Calculations on monoclinic RbO2F2 (space group C2/m) with DFT (PBEsol) yield a lowest zone-center optical phonon frequency (negative if imaginary) of -36.55 1/cm.
With DFT (PBEsol), we obtain for monoclinic Au4Cu2Zn3 (space group C2/m) a lowest zone-center optical phonon frequency (negative if imaginary) of 50.47 1/cm.
Calculations on cubic ZrCoNiZn (space group F-43m) with DFT (PBEsol) yield a lowest zone-center optical phonon frequency (negative if imaginary) of 160.1 1/cm.
Calculations on monoclinic SrLa2SnO6 (space group P2_1/c) with DFT (PBEsol) yield a lowest zone-center optical phonon frequency (negative if imaginary) of 52.07 1/cm.
With DFT (PBEsol), we obtain for IrNiCuAl (space group F-43m) a lowest zone-center optical phonon frequency (negative if imaginary) of 169.7 1/cm.
Calculations on hexagonal MgPd3Au3 (space group P6_3/m) with EAM (force field) yield a lowest zone-center optical phonon frequency (negative if imaginary) of 59.61 1/cm.
With rVV10, we obtain for monoclinic HfZrTiS6 (space group Cm) a lowest zone-center optical phonon frequency (negative if imaginary) of -76.52 1/cm.
With r2SCAN meta-GGA, we obtain for tetragonal Co2AlSi (space group P4/mmm) a lowest zone-center optical phonon frequency (negative if imaginary) of 168.9 1/cm.
Calculations on tetragonal TaPd2 (space group I4/mmm) with optB88-vdW yield a lowest zone-center optical phonon frequency (negative if imaginary) of 120.5 1/cm.
With MACE-MPA-0 (machine-learned potential), we obtain for orthorhombic CoPt2Cu4 (space group Immm) a lowest zone-center optical phonon frequency (negative if imaginary) of 46.39 1/cm.
With DFT (PBEsol), we obtain for monoclinic Fe2Ni5 (space group C2/c) a lowest zone-center optical phonon frequency (negative if imaginary) of 139.4 1/cm.
With DFT (PBEsol), we obtain for Co2PdNi (space group P-6m2) a lowest zone-center optical phonon frequency (negative if imaginary) of 51.80 1/cm.